DFT results

## ordered Mo0.5W0.5O2 [Pc, No. 7]
DFT (PBE) results
average distance from the Mo site to its 7 nearest neighbors: 2.098 Å